crystal, space group, method, remark, electron band mass [mₑ]
CsBaSb, P4/nmm, optB88-vdW, -, 0.24
Ca2LaTaO6, C2/m, HSE06, -, 0.73
Al2GaPO7, Cm, r2SCAN, -, 0.43
CdAt2, I-42d, mTASK, -, 0.39
CsLiHfBr4Cl2, C2, AM05, doubtful, 2.84
ScTlSnBr6, P312, r²SCAN+rVV10, -, 2.74
Mg4TeO7, R3, LDA, doubtful, 2.42
SrGeSSe, P4/mmm, MS0, -, 0.18
Pb2BiSbSe5, Cm, r2SCAN, -, 0.19
Zn2CdTe3, Cmc21, r²SCAN+D3(BJ)-ATM, -, 0.11
NaNbTe2, P-6m2, LDA, -, 0.48
Cs2BaH4, I4/mmm, r2SCAN, -, 0.75